Computed values

Within PBE0, of the electrons alone, at long wavelengths, rhombohedral Sr₃Al₂O₆ (R3̄) is found to have a birefringence of 0.014 and a refractive index of 1.704. As measured, Sr3Al2O6 (phase not stated) has a refractive index of 1.728 (at 589 nm).
monoclinic K₂TeO₄ (P2₁/c) was studied in DFT-HSE06, where its calculated electronic band gap equals 4.11 eV.